First-principles data

a mean-field microkinetic model on r2SCAN+rVV10//rev-vdW-DF2 (worse than guessing on published processes) gives thermal ALD of NiSi on Ni/Si-terminated NiSi(111) from NiCp(NO), then SiH4, then H2 (doses: 10 Pa for 2 s then 100 Pa for 10 s then 100 Pa for 10 s, with 5 s purges) (remark: this model missed its lab check; the model has no sink for the precursor's carbon, so any that stays limits growth; saturation is unsure, as dense layers rebuild the surface; self-limited growth, off the film's composition, with solid SiO2 favoured) a net Ni atom uptake per ALD cycle at 300 °C of 0.56 atoms/nm², a net Si atom uptake per ALD cycle at 300 °C of 0.81 atoms/nm², a net Ni atom uptake per ALD cycle at 400 °C of 0.81 atoms/nm² and a net Si atom uptake per ALD cycle at 400 °C of 1.6 atoms/nm².

a mean-field microkinetic model on rev-vdW-DF2 (worse than guessing on published processes) predicts that thermal ALD of Ni2Si on Ni-terminated δ-Ni2Si(100) (axes b < a < c) from Ni(CH2CHCH2)2, then SiH3CH3 (doses: 10 Pa for 2 s then 100 Pa for 10 s, with 5 s purges) (remark: this model missed its lab check; growth from the precursor alone may be false; the precursor already loosens a ligand as it lands; the model has no sink for the precursor's carbon, so any that stays limits growth; saturation is unsure, as dense layers rebuild the surface; unlimited, CVD-like growth from an endless supply of gas, off the film's composition, with solid C favoured; the amount may depend on the film's assumed reach) has a net Ni atom uptake per ALD cycle at 200 °C of 47 atoms/nm² and a net Si atom uptake per ALD cycle at 200 °C of 94 atoms/nm².